First-principles data

Calculations on AlSc3O6 (space group R3) with DFT-PBEsol yield a calculated minimum direct band gap of 4.393 eV.